r2SCAN+rVV10 run on bismuth indate (space group Pnma), (0 0 1) slab, 8.4 Å film finished: calculated minimum direct band gap = 2.813 eV
MVS run on CaYTeSe (space group R3m), (11-20) slab, 6.3 Å film finished: density of states N(E) averaged over approximately E_F ± 0.2 eV = 0.420 states/eV per atom
DD-r2SCANH run on Sn2HfSiO6 (space group R3) finished: calculated largest eigenvalue gap in the neighborhood of the Fermi level = 3.690 eV, calculated E_gap (HOMO-LUMO) = 3.690 eV
r²SCAN run on LaHfNbN3 (space group P21/m), (1 0 0) slab, 11.1 Å film finished: calculated band gap = 0.0 eV
HSE run on Sc2NiAl4Si2, (001) film, about 9 Å thick (on the ordered crystal's own axes), with Lu for the outermost Sc finished: density of states N(E) averaged over approximately E_F ± 0.2 eV = 0.447 states/eV per atom
optB88-vdW run on BaMg2Zn2Ge2 (space group R-3m) finished: density of states N(E) averaged over approximately E_F ± 0.4 eV = 0.249 states/eV per atom
HSE run on GeSi3 (space group P-4m2), (1 0 0) slab, 13.6 Å film, hydrogen-capped finished: electron affinity χ = 3.5 eV
PET-OMAD-S (machine-learned potential) run on Ag3ZnIn3 (space group P63/mmc) (remark: doubtful: the cell is unstable against strain in DFT) finished: isotropic shear modulus μ (Hill approximation) = 8.95 GPa, Young's modulus (Voigt–Reuss–Hill average) = 25.74 GPa, elastic constant C11 = 71.74 GPa, elastic constant C12 = 61.88 GPa, elastic constant C13 = 66.35 GPa, elastic constant C33 = 107.4 GPa
mBEEF run on Cd2Zn2SSe3 (space group P3m1), point defect H_i (q = 0), 32-atom cell, from the pure elements (remark: doubtful: it includes the strain energy of another functional's geometry) finished: defect formation enthalpy ΔH_f = 2.5 eV
PET-OMat-S (machine-learned potential) run on barium gallate (space group Ama2), point defect Zn_Ga, 1 in 12 finished: substitution energy = 2.3 eV
GGA-PBEsol run on Co3Al (space group P-6m2), (11-20) slab, 6.4 Å film finished: net magnetization = 1.1 μ_B/atom
PET-MAD-S 1.6 (machine-learned potential) run on Hf3Ta2Ge3 (space group P63/mcm), point defect Sn_Ge, 1 in 12 finished: substitution energy = 1.2 eV
r²SCAN run on Y3RhZn2 (space group P4/mmm), point defect V_Y (q = 0) (14-fold site), 24-atom cell finished: mean outward displacement of first-shell atoms from the defect site = -0.176 Å, max. displacement of host atoms = 1.536 Å
r²SCAN run on Sc4O5 (space group I4/m) finished: density of states N(E) averaged over approximately E_F ± 0.2 eV = 0.315 states/eV per atom
HSEsol run on KRbU2O6 (space group Fm-3m) (remark: doubtful) finished: calculated largest eigenvalue gap in the neighborhood of the Fermi level = 3.283 eV
HSE06+D3 run on NbSe2Br2 (space group C2/m), two-dimensional (2D) nanosheet, 2 layers finished: electron affinity χ = 3.8 eV
GGA-PBEsol run on HfCoNiZn (space group F-43m) finished: density of states N(E) averaged over approximately E_F ± 0.4 eV = 0.698 states/eV per atom
r²SCAN run on BaLaMn2S5 (space group P4/mmm) (remark: not the ground state) finished: lattice parameter along the a axis = 4.765 Å, cell length c = 9.182 Å
r²SCAN run on K3ScTa2O9 (space group P-3m1), neutral Ta vacancy, 30-atom cell finished: mean outward displacement of first-shell atoms from the defect site = 0.297 Å, max. displacement of host atoms = 0.882 Å
r²SCAN run on Mg2Zn2S3Te (space group Cm), (0 1 0) slab, 6.0 Å film finished: calculated minimum direct band gap = 3.011 eV
LDA run on SnGeSe2 (space group Cm), point defect V_Sn (q = 0) (site 2 of 4), 48-atom cell finished: calculated E_gap (HOMO-LUMO) = 0.000 eV
r2SCAN+SOC run on Pd6Ge2S (space group P-62m), (10-10) slab, 17.9 Å film (remark: doubtful: it includes the strain energy of another functional's geometry) finished: surface energy = 1.3 J/m^2
r²SCAN run on La3NiAl5 (space group P-62m), point defect Sn_Al (6-fold site), 20% Sn finished: lattice parameter along the a axis = 7.299 Å, cell length c = 4.535 Å, average nearest-neighbor distance at the 6-coordinate dopant site = 2.971 Å, relative change in volume per atom = 3.041 %
HSE run on SrCuSb (space group P63/mmc) finished: density of states N(E) averaged over approximately E_F ± 0.4 eV = 0.075 states/eV per atom
vdW-DF-cx run on AuCuSn2 (space group P-1), point defect Ga_Sn (site 3 of 3), 1 in 12 finished: density of states N(E) averaged over approximately E_F ± 0.4 eV = 0.347 states/eV per atom
LDA run on iron disilicide, (110) surface slab, about 8 Å thick, with Co for the outermost Fe finished: density of states N(E) averaged over approximately E_F ± 0.2 eV = 0.756 states/eV per atom
r2SCAN+SOC run on In3GaN2As2 (space group Amm2), neutral N-on-As antisite, 32-atom cell, from the pure elements (remark: doubtful: it includes the strain energy of another functional's geometry) finished: defect formation enthalpy ΔH_f = 0.4 eV
HSE run on Sn2ZrF8 (space group C2/m) (remark: doubtful) finished: m_e* = 1.19 mₑ
r2SCAN+D3(BJ) run on TaMoSe3Te (space group Cm), two-dimensional (2D) nanosheet, 2 layers finished: energy of cleavage = 0.4 J/m^2
GGA-PBEsol run on Mg4Pd5Cu (space group P4/mmm), (1 1 0) slab, 8.9 Å film finished: work function Φ = 4.2 eV
N12-SX run on MgCd4S5 (space group I-4m2), (1 0 0) slab, 6.2 Å film finished: calculated band gap = 2.9 eV
r2SCAN+rVV10 run on LaPdHg (space group P31m), point defect Zn_Pd (next to 6 Hg and 3 La), 1 in 9 finished: substitution energy = 0.7 eV